1. glassy CaMgSi2O6, reaction Si-O + NH3 → Si-NH2 + H-O of one molecule with one Si-O bond, mean over 3 typical bonds: rev-vdW-DF2 on r2SCAN+rVV10 geometries (remark: barely checked against measurements; a learned potential made the glass; probably about 0.2 eV too low, to judge by coupled cluster on molecules; the search is unsure in glasses with a metal; at some sites it includes a lasting rearrangement of the glass) reaction barrier measured from the free molecule and the empty glass 2.03 eV
2. amorphous HfSiO4, reaction Si-O + NH3 → Si-NH2 + H-O of one molecule with one Si-O bond, at one 1.59 Å bond picked for a low product, with the attacked Si bonded to 4 O, and the leaving O to 1 Si and 1 Hf at an angle of 103° to the bond: r2SCAN+rVV10 (remark: barely checked against measurements; a learned potential made the glass; probably about 0.2 eV too low, to judge by coupled cluster on molecules; the search is unsure in glasses with a metal; the highest of 2 saddles) reaction barrier measured from the free molecule and the empty glass 0.65 eV, activation energy E_a from the lowest-energy pre-reaction state at the bond 1.07 eV
3. hydroxylated bixbyite In2O3(111), OH_br density = 3.4 nm⁻² (br = bridging), reaction O-InMe2* + O3 → O-InMe(OOOMe)* (oxidant's insertion; following O-H* + InMe3 → O-InMe2* + CH4; the grafted In is bonded to one O and one OH of the surface), 1.78 nm² cell: rev-vdW-DF2//r2SCAN+rVV10 (remark: not checked against measurements; a barrierless path may exist; one determinant describes ozone poorly; the saddle may be that of another motion) energy of the transition state above the separated reactants -0.48 eV, reverse activation energy from an intermediate 2.31 eV